Formula	Case	Functional	Remark	Result
hydroxylated wurtzite ZnO(0001), with 5.6 bridging OH per nm²	surface Zn atom (bonded to 4 O; 1.4 Å below the surface's top heavy atom; one of 6 alike)	r²SCAN+rVV10	the slab has an unscreened polarization field	distance from Zn to its nearest bonded O neighbour 1.94 Å; maximum bond distance r$_{max}$(Zn–O) 2.09 Å
gas-phase dissociative ionization e⁻ + V(O)Me → VMe + O⁺ + 2 e⁻	-	r²SCAN-D4//ωB97X-D3(BJ)	not checked against measurements	thermodynamic threshold (T = 0 K) 20.27 eV
the gas-phase dissociative electron attachment e⁻ + V(iPr)Cl3 → V(iPr)Cl2 + Cl⁻	-	r²SCAN-D4//ωB97X-D3(BJ)	not checked against measurements	thermodynamic threshold (T = 0 K) 0.17 eV
pair of neutral Ti and Pd atoms in vacuum	lowest state found, referenced to the free atoms	scalar-relativistic ωB97M-V	not checked against measurements	interatomic potential at 0.6 Å 974.1 eV; interatomic potential at 0.7 Å 543.6 eV; interatomic potential at 0.8 Å 311.0 eV; interatomic potential at 0.9 Å 184.8 eV; interatomic potential at 1 Å 113.1 eV; interatomic potential at 1.1 Å 69.91 eV